Simulation summary

Compound; Space group; Theory; Interband imaginary permittivity ε″ at 0.5 eV; Interband imaginary permittivity ε″ at 0.75 eV; Interband imaginary permittivity ε″ at 1 eV; Interband imaginary permittivity ε″ at 1.25 eV; Interband imaginary permittivity ε″ at 1.5 eV; Interband imaginary permittivity ε″ at 2 eV
MgZn2Al6; C2/m; r²SCAN; 206; 82; 40; 28; 25; 32